DFT results

| crystal | symmetry | case | functional | remark | result |
|---|---|---|---|---|---|
| orthorhombic InGa2AlAs4 | No. 25 | +0.8% biaxial strain in the (100) plane | M08-HX | - | theoretical direct gap E_g,dir 3.637 eV |
| In3AlP3Sb | Pmm2 | +2% biaxial strain in the (100) plane | HSE06 | without LO-TO splitting | highest optical phonon frequency at Γ 368 cm-1 |
| tetragonal ScZrCuZn | No. 99 | on the lattice of ScZrAuZn | r2SCAN | - | bulk resistivity × MFP, basal plane 14.86 10⁻¹⁶ Ω m²; c-axis resistivity–mean free path product 10.89 10⁻¹⁶ Ω m² |
| LaPt2Cu2 | P4/mmm | - | PBEsol | - | bulk resistivity × MFP, basal plane 14.15 10⁻¹⁶ Ω m²; c-axis resistivity–mean free path product 23.58 10⁻¹⁶ Ω m²; isotropic Poisson ratio (VRH) 0.380; polycrystalline P-wave velocity 3.850 km/s; polycrystalline transverse sound velocity 1.692 km/s; elastic Debye temperature θ_D 216.5 K |